With rVV10, we obtain for HfZrSe3Te (P-3m1) a DOS within ~0.4 eV of EF of 0.256 states/eV per atom. With HSE06, we obtain for a (010)-oriented surface of Cl2Cs (C2/m) (thickness t = 4.7 Å) an EA of 3.33 eV. Calculations on Sb substituting for Pd in TiPdGe (P-62m) (11.1% Sb) with r2SCAN yield a DOS within ~0.4 eV of EF of 0.649 states/eV per atom. With PBEsol, we obtain for C2GaHf4In (C2/m) an atomic volume of 16.6 Å3/atom. Calculations on a neutral Bi vacancy in Ba4BiP (P4/mmm) (24-atom cell) with HSE06 yield a DOS within ~0.4 eV of EF of 0.618 states/eV per atom. Calculations on Cu substituting for Ag (site 1 of 3) in Pd2Ag5 (C2/m) (1 in 20) with MS0 yield a DOS within ~0.4 eV of EF of 0.290 states/eV per atom. Calculations on a (110)-oriented surface of rock-salt lithium iodide (thickness t = 8.4 Å) with r2SCAN yield a calculated VBM–CBM gap of 4.48 eV. In experiments on bulk LiI (Fm-3m), the band gap is 5.9 eV. Calculations on Hf substituting for Al (site 2 of 2) in D022 VAl3 (I4/mmm) (1 in 27) with PBEsol yield a DOS within ~0.4 eV of EF of 0.389 states/eV per atom. Calculations on the point defect Ag_i^× in AgCsRbSb (P21/m) (supercell size: 32 atoms, reference: pure elements) with HSE06 (remark: doubtful: it includes the strain energy of another functional's geometry) yield a formation energy E_f of 2.16 eV. With r2SCAN, we obtain for the (11-20) surface of BaCa2Mg2In2 (R-3m) (5.1 Å film) a DOS within ~0.2 eV of EF of 1.099 states/eV per atom. With PBEsol+DMFT, we obtain for Hf4RuCo (P4/mmm) a max. long-lived d moment (PM state) of 0.547 Bohr magnetons, a largest instantaneous d-shell magnetic moment of 1.506 Bohr magnetons and a mass enhancement factor of 1.321. Calculations on a 2D sheet of Ga2STe (P-3m1) (4 layers thick) with HSE06+D3 yield a cleaving energy of 0.20 J/m².